First-principles data

An O atom (bonded to 1 In and 3 Zn; 3.13 Å from the defect) at an O vacancy holding one H (charge -1; as H on metal; the missing O was bonded to 2 In and 2 Zn; nearest metals Zn at 1.8 Å, Zn at 1.9 Å, In at 2.4 Å, In at 3.1 Å and Zn at 3.5 Å) in amorphous 2:1:3 indium-gallium-zinc oxide was studied in LAK on r2SCAN geometries (remark: such values missed their lab check; a learned potential made the glass; the structure isn't a minimum in HSE06; it may ionize in a larger cell; metals trap two of the electrons, and in HSE06 such forms are almost never as stable as charge +1), where its electric quadrupole coupling constant C_Q of the O-17 nucleus equals -1.71 MHz.
a ligand-exchange intermediate for TaH(CH3)2Cl2(g) + BH3(g) → TaH2(CH3)Cl2(g) + BH2CH3(g) (singlet spin state, old bonds retained alongside the new) was studied in PW6B95-D3(BJ)//ωB97X-D3(BJ) (remark: not checked against measurements), where its H(298 K) − ΣH(free reactants, 298 K) equals -164.2 kJ/mol.
adsorbed layer of F atoms on Al-terminated NiAl(100) (1.0 nm² surface supercell) was studied in rev-vdW-DF2 (remark: may be far too high, as forms that rebuild the surface were set aside), where its Φ(θ = 20.1 nm⁻²) equals 5.52 eV and its Bader net charge per adsorbed species (mean) at 20.1/nm² equals -0.91 e.
An O atom (bonded to 3 In and 1 Ga; 3.48 Å from the defect) at interstitial H (charge -1; as a hydroxyl; nearest metals In at 2.5 Å, In at 2.5 Å, In at 2.6 Å, In at 2.8 Å and Ga at 3.0 Å) in a-In-Ga-O (cation ratio In:Ga = 1:1) was studied in HSE06 on r2SCAN geometries (remark: such values missed their lab check; a learned potential made the glass; metals trap two of the electrons, and in HSE06 such forms are almost never as stable as charge +1; includes a lasting rearrangement of the glass), where its electric quadrupole coupling constant C_Q of the O-17 nucleus equals 1.82 MHz.
C on As's site next to O on As's site in zinc-blende AlAs [F-43m] (charge 0, atom: Al with 1 C at 1.94 Å and 2 As at 2.45 Å, 1.9 Å from the defect) was studied in r²SCAN, where its Al Bader charge q (ground state) equals 2.00 e and its Δq_Bader(Al) relative to the pristine bulk equals 0.01 e.
Within rev-vdW-DF2//r2SCAN+rVV10, the reaction O-H* + BCl3 + NH3 → O-BCl2* + NH3·HCl (first ligand exchange) on α-cristobalite SiO2(101) surface with 4.9 single silanol groups/nm² (1.63 nm² surface cell) (remark: r2SCAN+rVV10 missed its lab check on barriers; a higher saddle may lie on the way; the saddle covers only a later part of the step; the saddle covers only part of the step) is found to have a reverse barrier height measured from the adsorbed product state of 0.00 eV.
An In atom (bonded to 5 O; 2.69 Å from the defect) at an O vacancy holding one H (charge +1; as H on metal; the missing O was bonded to 3 In and 1 Ga; nearest metals Ga at 1.9 Å, In at 2.2 Å, In at 2.3 Å, In at 2.7 Å and Zn at 3.0 Å) in amorphous In-Ga-Zn oxide (In:Ga:Zn = 3:1:2) was studied in r²SCAN (remark: such values missed their lab check, which had only other elements; a learned potential made the glass), where its ¹¹⁵In nuclear quadrupole coupling constant (C_Q) equals 147 MHz and its EFG asymmetry parameter η equals 0.69.
The band of the bend of OH bonded to two Al and Ti (mixed with the bend of OH bonded to two Al; the highest in wavenumber of 4 such; one mode per cell) at the reacting site after the step O-SiMe3* + TiCl4 → O-TiCl3* + SiMe3Cl (earlier: SiMe3(NMe2) binds at O-H and loses NMe2 as HNMe2) on hydroxylated α-Al2O3(0001) surface with 15.3 bridging OH groups per nm² (1.4 nm² supercell) was studied in r2SCAN+rVV10 (remark: such values missed their lab check in r2SCAN+rVV10; the product may have lower forms), where its wave number (harmonic) equals 1140 cm⁻¹ and its harmonic frequency ω of the deuterated analog (D for H) equals 838 cm⁻¹.
gaseous TeI3 (name: tellurium triiodide) was studied in binary-encounter-Bethe (BEB) theory on Hartree-Fock orbitals with an ωB97M-V threshold (remark: this method missed its lab check), where its total electron-impact ionization cross section at the peak equals 20.4 Å².
Within PBE0-D3(BJ)//ωB97X-D3(BJ), the gas-phase dissociative ionization e⁻ + TePhCl → TeCl⁺ + Ph + 2 e⁻ (remark: not checked against measurements) is found to have a thermochemical threshold at 0 K of 11.50 eV.
An N atom (bonded to 3 Ga at 1.93 to 1.98 Å and 1 Ge at 1.99 Å; bonded to the added Ge; 1.4 Å into the GaN from the interface at the Ga face (0001) of GaN) at a Ga dangling bond (backed by three N) with Ge in place of the Ga (charge 0; 0.4 Å into the GaN from the interface at the Ga face (0001) of GaN) in a stack of SiO2 on polar-face GaN was studied in r2SCAN ΔSCF on HSE06 geometries (remark: atoms' shifts narrowly missed their lab check; one small model of the interface), where its N 1s binding energy shift with respect to the same atom without the defect equals -0.05 eV.
A recoil event initiated on the aluminum sublattice of AlF3 (α-AlF3, 6 F neighbours, 176-atom supercell at 0 K, PKA direction [1 -0.81 -0.19 0.09], 38° from the closest bond direction, impact parameter 1.0 Å with the F atom 3.4 Å ahead, single trajectory at E_PKA = 42.8 eV) was studied in RPBE on r2SCAN geometries (remark: not checked against measurements), where its stored energy E_stored of the displacement damage after structural relaxation equals 5.52 eV.